Simulation summary

Task: estimate the r²SCAN result for Ba2ZnO3 (C2/c, #15).
Answer: bulk modulus K 83 GPa

Q: What does r2SCAN+rVV10 give for beta-CsBiS2 (P21/c)?
A: The bulk modulus K is 22 GPa.